Calculated properties

Compound, Symmetry, Method, g(EF) [per eV per atom]
MgPd2In4, No. 166, r2SCAN meta-GGA, 0.40
La3Pt2AgIn3, No. 189, r2SCAN meta-GGA, 0.48
LiV6O13, C2/m, r2SCAN+U, 0.092
YSc3Ga2, Immm, r2SCAN meta-GGA, 0.52
Y2HfAu6, No. 12, r2SCAN meta-GGA, 0.37
HfPt3Zn2, No. 164, r2SCAN meta-GGA, 0.37
Mg6RuZn12, R-3, r2SCAN meta-GGA, 0.29
Pd3Pt2, I4/mmm, r2SCAN meta-GGA, 1.46
CaCu2In3, P6/mmm, r2SCAN meta-GGA, 0.27
Zr6PdAu5, No. 12, r2SCAN meta-GGA, 0.69
Ge4SbTe5, No. 71, r2SCAN+rVV10, 0.41
Na3Pt9B5, No. 63, r2SCAN meta-GGA, 0.12
RbNaPa2S5, No. 140, r2SCAN+rVV10, 0.19
Hg3Ga4I4, No. 12, r2SCAN+rVV10, 0.025
TaSe4At, P-1, r2SCAN+rVV10, 0.24
SrTe3, No. 123, r2SCAN+rVV10, 0.30